Computed values

- aqueous cleavage of the Hf-O bond of Hf(OH)3-OHf(OH)3 (a cluster model of HfO2) by oxalic acid, 3 additional explicit water molecules, 1 M etchant, pathway in which the metal first binds the incoming group: ωB97M-V/SMD//B3LYP-D4 (remark: this method missed its lab check; rough, as its top isn't a saddle; the metal has fewer neighbors than in many solids, so may react far more easily than its film; the metal may hold too few waters; ωB97M-V's barriers on metals are below measured ones; forms with a further bridge, which can be much lower, were left out) Gibbs free energy barrier at 25 °C (largest rise from the reactants or any preceding minimum) 70.8 kJ mol⁻¹, per-bond log10 TST rate (rate in s⁻¹) for 1 M etchant at T = 25 °C 0.4
- MgCl2(10-14), reaction Mg* + 2 Cl* + PMe3(g) → Mg vacancy + MgCl2(PMe3)(g) at a top Mg atom (originally bonded to 5 Cl), surface unit cell of 1.56 nm²: RPBE//r2SCAN+rVV10 (remark: not checked against measurements) overall reaction energy per atom removed 1.10 eV
- amorphous InGaZnO_x (In/Ga/Zn molar ratio 2/2/1), O atom (bonded to 2 Ga and 1 Zn at 1.85 to 2.05 Å), defect-free, melt-quenched sample 1: LAK on r2SCAN geometries (remark: such values missed their lab check; a learned potential made the glass) ¹⁷O NMR quadrupolar coupling parameter C_Q 4.08 MHz
- Si(001)(2×1)-H, band of the bend of SiH bonded to B and two Si (mixed with the rock of BH2 bonded to two Si; the higher in wavenumber of 2 such; one mode per cell) at the reacting site after the step BH3(g) + H* → BH2* + H2(g) (at a surface Si atom), 2.4 nm² supercell: r2SCAN+rVV10 (remark: the product may have lower forms) harmonic vibrational wavenumber ν̃ 629 cm-1, harmonic frequency with H replaced by D 489 cm-1
- bare Pt(111), reaction Mo(MeCp)(CO)2(NO) → C8H6MoNO3* + H* (by C-H scission; Mo(MeCp)(CO)2(NO) = dicarbonyl(methylcyclopentadienyl)(nitrosyl)molybdenum), 1.07 nm² cell, gas at 10 Pa: transition-state theory on r2SCAN+rVV10 (remark: this method missed its lab check on sticking probabilities; its electronic state is in doubt; with estimated vibrations) log10 of the forward prefactor in s⁻¹ at 250 °C, with the adsorbed state as the initial state 12.5, decadic logarithm of the rate coefficient in s⁻¹ for reaction out of the adsorbed state at 250 °C 5.7
- α-cristobalite SiO2(101) with 4.9 single silanols per nm², recoil ejection of H from the surface, kick along the outward normal to the H atom, which has 1 H-O bond to the surface and is outermost, 1.63 nm² cell at 0 K, one trajectory after a recoil of 7.426 eV: r2SCAN molecular dynamics out-of-plane kinetic energy of the hydrogen atom at 1.46 fs 6.40 eV, out-of-plane kinetic energy of the hydrogen atom at 3.12 fs 3.78 eV, out-of-plane kinetic energy of the hydrogen atom at 5.22 fs 1.54 eV, out-of-plane kinetic energy of the hydrogen atom at 9.16 fs 0.53 eV, out-of-plane kinetic energy of the hydrogen atom at 14.97 fs 0.29 eV
- gaseous Hf(MeCp)2(OMe)⁺, singlet, cation of: methoxobis(methylcyclopentadienyl)hafnium: ωB97X-D3(BJ) shortest central atom–ligand distance d(Hf–C) 2.455 Å, longest Hf–C distance from the central atom to a ligand 2.495 Å, interatomic distance d(Hf-O) 1.902 Å, MeCp-Hf-MeCp angle 134 degrees, MeCp-Hf-O angle 113 degrees
- hexagonal GaN, defect pair of Fe incorporated on the Ga sublattice and a N vacancy (FeGa–VN), charge 0, spin 2, about Cs symmetry, nucleus: Ga with 3 N at 1.94 to 1.96 Å, 3.05 Å from the atom with the most spin, mean of 2 alike: r2SCAN on HSE06 geometries nuclear quadrupole coupling constant (NQCC) of gallium-69 31.2 MHz, integrated spin magnetization in the atom's Voronoi volume -0.021 electrons
- clean Rh(111), N atom (in NH2; bonded to 2 H, and to 2 Rh of the surface; one of 2 alike) of the adsorbed product of the step N2H4 → NH2* + NH2* (N2H4 dissociates at its N-N bond), adsorbate coverage of 1.01 per nm²: PBEsol ΔSCF on r2SCAN+rVV10 geometries (remark: not checked against measurements; the product may have lower forms) N 1s core-level shift relative to N bonded to 2 H and one N in gas-phase N2H4 after adding the work function of the adsorbate-free surface -2.52 eV
- reaction Sc(Me-amd)* → Sc* + Me-amd* on Sc/Si-terminated ScSi(010) (axes c < a < b), Me-amd: N,N'-dimethylacetamidinate: harmonic transition-state theory on RPBE//rev-vdW-DF2 (remark: the program warned about an electronic state) decadic logarithm of the forward rate coefficient in s⁻¹ at 200 °C -0.6, decadic logarithm of the forward rate coefficient in s⁻¹ at 300 °C 1.8, decadic logarithm of the forward rate coefficient in s⁻¹ at 400 °C 3.4, log10 of the reverse rate coefficient in s⁻¹ per surface site at 300 °C, for unit coverages of the reacting species 7.4
- NbPt3 (Pmmn), r2SCAN structure, axes a < c < b: LAK + Boltzmann transport with a constant mean free path (remark: the same calculation in r2SCAN missed its lab check; so anisotropic that a polycrystal's value can lie far from the mean) 1/(e·abs(mean RH)) at 295 K 2.14 ×10²² cm⁻³, μ_Hall/ℓ (T = 295 K, MFP ℓ in nm) 1.92 cm²/Vs
- pristine amorphous HfO2 surface, reaction Hf(acac)4* + 4 H* (on O) → Hf vacancy holding 4 H + Hf(acac)4(g) at a top Hf atom (originally bonded to 5 O), surface unit cell of 1.19 nm²: r2SCAN+rVV10 (remark: not checked against measurements; a state may be metastable; crowded by its periodic images; one patch of a glass that a learned potential made) energy change on desorption of the etch product 2.88 eV